DFT results

Ti4ScN5 (Immm) by linear response in r²SCAN -> λep 0.68
Ta2PdO6 (Immm) by r²SCAN+rVV10 -> formation enthalpy -2.49 eV atom⁻¹
Ti2ScN3 (I4/mmm), double counting: following, bands: r2scan, kelvin: 600, wavelength: 633 by r²SCAN+DMFT at 600 K with no U on the anions, paramagnetic, from the conductivity under 0.5 eV -> effective plasma frequency ωp from the DMFT optical spectral weight below 0.5 eV 5.62 eV
Ni2CaSrH6 (Fm-3m) by DFT (r2SCAN) -> minimum plasma energy over polarizations 5.04 eV, intermediate principal plasma energy normalized to the largest 1, solar-weighted absorptance of a planar surface 43 %, daylight transmittance at a film thickness of 200 nm 5 %, −Re(ε)/Im(ε) at a wavelength of 555 nm 0.00, reflectance (555 nm) 12 %
(001)-oriented Bi3Ba6O2 surface (I4/mmm) by r²SCAN+rVV10 -> surface energy 0.32 J/m2
delafossite RhCuO2, temperature: 300 by r²SCAN+U -> maximum directional κL at 300 K from the r2SCAN+U phonon Boltzmann transport equation 75.49 W/(m K), average κL at 300 K without isotope scattering (r2SCAN+U, phonon BTE) 75.08 W/(m K), four-phonon scattering fraction for heat-carrying modes at 300 K from the Boltzmann transport equation with r2SCAN+U 21.2 %, phonon mean free path at 50% cumulative lattice thermal conductivity at 300 K (BTE, r2SCAN+U) 80.3 nm, κph,a (300 K, r2SCAN+U BTE) 75.49 W/(m K), lattice thermal conductivity along the b axis at 300 K (BTE, r2SCAN+U) 75.49 W/(m K)
ScZnAgTe3 (R3m) by MPB, on r²SCAN with the gap of HSE06 -> minimum pitch between two waveguides at 1550 nm 1212 nm
(011)-oriented Mo2B surface (Fddd) by DFT (r2SCAN) -> work function 3.96 eV
(2-1-12)-oriented WLa2O6 surface (P31c) by DFT (r2SCAN) (remark: perhaps lowered by a distortion) -> surface energy 1.01 J/m2
Ti2Al2GeO9 (R-3c) by DFT (r2SCAN) -> density 4.68 g/cc, decomposition energy ΔEd (compound minus competing phases) 111 meV atom⁻¹, cohesive energy Ec 6.16 eV atom⁻¹
Li5Cu3Ti4O12 (C2/m) by r²SCAN+U -> average volume per atom 10.0 Å^3/atom
Zn2CdYP3 (Cmc2_1) by r²SCAN+rVV10 -> magnetic moment per atom 0.00 μ_B/atom
Bi2MgBa2F2 (P4/nmm) by r²SCAN+rVV10 -> magnetic moment per atom 0.00 μ_B/atom
ScRh(BO3)2 (R-3), temperature: 300 by hybrid DFT (HSE06) -> largest eigenvalue of the κl tensor at 300 K (HSE06 + BTE) 31.31 W/(m K), mean lattice contribution to the thermal conductivity at 300 K with all elements monoisotopic (Boltzmann equation, HSE06) 28.11 W/(m K), fractional four-phonon scattering rate Γ4/Γ_tot of heat-carrying phonons at 300 K from the HSE06 Boltzmann transport equation (BTE) 2.9 %, phonon MFP at 50% of cumulative κL at 300 K from the HSE06 Boltzmann transport equation 73.2 nm, κL along a at 300 K (HSE06, BTE) 31.31 W/(m K), HSE06 phonon thermal conductivity in the b direction at 300 K from Boltzmann transport theory 31.31 W/(m K)
Al2BiTe4 (P4/nnc) by r²SCAN, of the electrons alone, at long wavelengths -> double refraction 0.272, refraction index 2.954
GaGe3PS6 (R3m) by HSEsol -> magnetic moment per atom 0.00 μ_B/atom
TlSbSe2 (C2/c), carriers: both by hybrid DFT (HSE06) -> HSE06 minimum direct VB1–VB2 splitting near the VBM 0.06 eV, maximum HSE06 carrier effective mass (electron or hole, any direction) 7.79 m_0
La2BaS4 (I-42d) by DFT (r2SCAN) -> formation enthalpy -2.50 eV atom⁻¹
CaB2O4 (P2_1) by DFT (r2SCAN) -> rigidity modulus 111 GPa, tensile modulus 274 GPa
Mg2K3RbSb2 (P4mm) by DFT (r2SCAN) -> width of the transparency window above the lowest plasmon 0.00 eV, width of the hyperbolic energy window 0.23 eV, CIELAB chroma 14, CIE L* 48, a* (CIE 1976 L*a*b*) 7, b* color value (+ yellow, − blue) -12
Mo7Si (Pm-3) by DFT (r2SCAN) -> magnetic moment per atom 0.00 μ_B/atom
ScTbSe2 (P-3m1) by DFT (r2SCAN) -> formation enthalpy -1.89 eV atom⁻¹
CdSbAs (I2_12_12_1) by r²SCAN+rVV10 -> formation enthalpy -0.09 eV atom⁻¹
α-Al2S3 (P6_1) by DFT (r2SCAN) -> bulk modulus 36 GPa